1. c-Si, Nb interstitial (Nbᵢ), charge +2, spin 3/2, about Td symmetry, nucleus: Si with 4 Si at 2.34 to 2.36 Å, 4.83 Å from the atom with the most spin, mean of 4 alike: PBEsol on HSE06 geometries (remark: sensitive to the k-mesh; rough, as it's sensitive to the k-mesh; the isotropic part lacks core polarization) isotropic ²⁹Si hyperfine coupling a -4.28 MHz, axial ²⁹Si hyperfine coupling b (A∥ = a + 2b) -0.97 MHz